Computed values

Q: What does r²SCAN+U give for the (001) surface of NaNi2O4 (space group P2/m)?
A: The surface energy per unit area is 0.57 J m⁻².

Q: What does r2SCAN give for a (110)-oriented Cr3Al2C surface (space group P4132, No. 213) (no spin)?
A: The surface energy per unit area is 2.02 J m⁻².

Q: What does r2SCAN give for a (20-1)-oriented Cs2Mo3O10 surface (space group C2/c, No. 15)?
A: The surface energy per unit area is 0.25 J m⁻².

Q: What does r²SCAN+rVV10 give for a (21-31)-oriented WC-type RuB surface?
A: The surface energy per unit area is 3.45 J m⁻².